Simulation summary

At the PET-OMat-S (machine-learned potential) level, Ge2 Pb1 Si8 Sn1 (P1) shows a Hill shear modulus of 42.73 GPa, a Hill-averaged Young's modulus of 105.8 GPa, a highest Γ-point phonon frequency of the simulation cell of 484.8 cm⁻¹, an excess enthalpy over a mechanical mixture of Cm SnGeSi4 and Cm PbGeSi4 of 0.920 meV/atom, a Voigt-Reuss-Hill Poisson ratio ν_VRH of 0.238 and a longitudinal wave speed cL in a polycrystal of 5.499 km s⁻¹.